Computed values

* Mo [Im-3m, No. 229], freestanding (111) thin film (t = 0.91 nm), 10 atomic layers, 300 K, current along [10-1]: RPBE on rescaled r2SCAN geometries (remark: not checked against measurements) ballistic electrical conductance per unit width with a rigid -0.2 eV shift of the Fermi level 7.80 G₀/nm, ballistic electrical conductance per unit width with a rigid -0.1 eV shift of the Fermi level 7.33 G₀/nm, ballistic electrical conductance per unit width with a rigid +0.1 eV shift of the Fermi level 7.14 G₀/nm, ballistic electrical conductance per unit width with a rigid +0.2 eV shift of the Fermi level 6.66 G₀/nm
* Cu [Fm-3m], free-standing 4.95 nm thick (111) film, 24 atomic layers, 300 K, current along [10-1]: PBEsol on rescaled r2SCAN geometries (remark: not checked against measurements) ballistic electrical conductance per unit width with a rigid -0.2 eV shift of the Fermi level 73.2 G₀/nm, ballistic electrical conductance per unit width with a rigid -0.1 eV shift of the Fermi level 73.6 G₀/nm, ballistic electrical conductance per unit width with a rigid +0.1 eV shift of the Fermi level 74.6 G₀/nm, ballistic electrical conductance per unit width with a rigid +0.2 eV shift of the Fermi level 74.6 G₀/nm
* W [Im-3m], free-standing 0.67 nm thick (110) film, 3 atomic layers, with 7 Cl atoms/nm² adsorbed in an ordered layer on the top face, 300 K, current along [001]: RPBE on rescaled r2SCAN geometries (remark: not checked against measurements; the adsorbed atoms are so close that they probably repel and overlap) ballistic electrical conductance per unit width with a rigid -0.2 eV shift of the Fermi level 8.22 G₀/nm, ballistic electrical conductance per unit width with a rigid -0.1 eV shift of the Fermi level 7.75 G₀/nm, ballistic electrical conductance per unit width with a rigid +0.1 eV shift of the Fermi level 8.25 G₀/nm, ballistic electrical conductance per unit width with a rigid +0.2 eV shift of the Fermi level 7.96 G₀/nm
* NiAl [Pm-3m], free-standing 0.4 nm thick (110) film, 2 atomic layers, 300 K, current along [001]: r2SCAN (remark: not checked against measurements) width-normalised Sharvin conductance G_Sh/W 6.86 G₀/nm, area-specific ballistic conductance G_bal/A 1.31 ×10¹⁵ S/m², specific ballistic conductance (G/A) divided by its bulk value 1.33, conductivity relative to bulk at the same constant relaxation time 0.837
* Pt [Fm-3m, No. 225], freestanding (110) thin film (t = 1.11 nm), 8 atomic layers, 300 K, current along [001]: RPBE on rescaled PBEsol geometries (remark: not checked against measurements) ballistic electrical conductance per unit width with a rigid -0.2 eV shift of the Fermi level 23.2 G₀/nm, ballistic electrical conductance per unit width with a rigid -0.1 eV shift of the Fermi level 25.0 G₀/nm, ballistic electrical conductance per unit width with a rigid +0.1 eV shift of the Fermi level 18.9 G₀/nm, ballistic electrical conductance per unit width with a rigid +0.2 eV shift of the Fermi level 15.3 G₀/nm
* MoP (molybdenum phosphide) [P-6m2, No. 187], freestanding (0001) thin film (t = 0.8 nm), 5 atomic layers, both faces Mo-terminated, with 5.5 O atoms/nm² adsorbed in an ordered layer on the top face, 300 K, current along [1-100]: PBEsol on rescaled r2SCAN geometries (remark: not checked against measurements) ballistic electrical conductance per unit width with a rigid -0.2 eV shift of the Fermi level 7.87 G₀/nm, ballistic electrical conductance per unit width with a rigid -0.1 eV shift of the Fermi level 7.74 G₀/nm, ballistic electrical conductance per unit width with a rigid +0.1 eV shift of the Fermi level 5.55 G₀/nm, ballistic electrical conductance per unit width with a rigid +0.2 eV shift of the Fermi level 5.48 G₀/nm
* Co [P6_3/mmc, No. 194], freestanding (0001) thin film (t = 0.99 nm), 5 atomic layers, 300 K, current along [11-20]: r2SCAN on rescaled PBEsol geometries (remark: not checked against measurements; a lower magnetic state may have been missed) width-normalised Sharvin conductance G_Sh/W 15.3 G₀/nm, area-specific ballistic conductance G_bal/A 1.19 ×10¹⁵ S/m², specific ballistic conductance (G/A) divided by its bulk value 1.12, conductivity relative to bulk at the same constant relaxation time 1.16, majority-spin fraction of the ballistic conductance 48 %
* Ru [P6_3/mmc, No. 194], freestanding (0001) thin film (t = 2.99 nm), 14 atomic layers, with 7.9 O atoms/nm² adsorbed in an ordered layer on the top face, 300 K, current along [1-100]: PBEsol on rescaled r2SCAN geometries (remark: not checked against measurements; a slightly lower magnetic state may exist) width-normalised Sharvin conductance G_Sh/W 51.6 G₀/nm, area-specific ballistic conductance G_bal/A 1.35 ×10¹⁵ S/m², specific ballistic conductance (G/A) divided by its bulk value 0.951, conductivity relative to bulk at the same constant relaxation time 0.744, G_bal/G_bal,clean along the same crystal direction 0.911
* Ru2Si (ruthenium silicide) [Pnma, No. 62], freestanding (001) thin film (t = 0.99 nm), 16 atomic layers, both faces Si-terminated and cut 0.24 Å above the next Ru layer, 300 K, current along [010]: RPBE on rescaled r2SCAN geometries (remark: not checked against measurements) width-normalised Sharvin conductance G_Sh/W 8.81 G₀/nm, area-specific ballistic conductance G_bal/A 0.685 ×10¹⁵ S/m², specific ballistic conductance (G/A) divided by its bulk value 0.928, conductivity relative to bulk at the same constant relaxation time 0.839
* CoSi2 [Fm-3m], free-standing 2.45 nm thick (111) film, 24 atomic layers, both faces Si-terminated and cut 0.77 Å above the next Co layer, 300 K, current along [10-1]: r2SCAN (remark: not checked against measurements) ballistic electrical conductance per unit width with a rigid -0.2 eV shift of the Fermi level 26.1 G₀/nm, ballistic electrical conductance per unit width with a rigid -0.1 eV shift of the Fermi level 24.4 G₀/nm, ballistic electrical conductance per unit width with a rigid +0.1 eV shift of the Fermi level 23.2 G₀/nm, ballistic electrical conductance per unit width with a rigid +0.2 eV shift of the Fermi level 20.9 G₀/nm
* CoAl intermetallic [Pm-3m, No. 221], freestanding (110) thin film (t = 1.4 nm), 7 atomic layers, 300 K, current along [001]: r2SCAN on rescaled PBEsol geometries (remark: not checked against measurements) ballistic electrical conductance per unit width with a rigid -0.2 eV shift of the Fermi level 11.8 G₀/nm, ballistic electrical conductance per unit width with a rigid -0.1 eV shift of the Fermi level 11.8 G₀/nm, ballistic electrical conductance per unit width with a rigid +0.1 eV shift of the Fermi level 10.1 G₀/nm, ballistic electrical conductance per unit width with a rigid +0.2 eV shift of the Fermi level 10.5 G₀/nm
* Ir [Fm-3m, No. 225], freestanding (110) thin film (t = 0.68 nm), 5 atomic layers, with 9.5 Cl atoms/nm² adsorbed in an ordered layer on the top face, 300 K, current along [001]: RPBE on rescaled r2SCAN geometries (remark: not checked against measurements; functionals differ widely on its moments; the adsorbed atoms are so close that they probably repel and overlap) width-normalised Sharvin conductance G_Sh/W 10.0 G₀/nm, area-specific ballistic conductance G_bal/A 1.13 ×10¹⁵ S/m², specific ballistic conductance (G/A) divided by its bulk value 0.562, conductivity relative to bulk at the same constant relaxation time 0.240, G_bal/G_bal,clean along the same crystal direction 0.799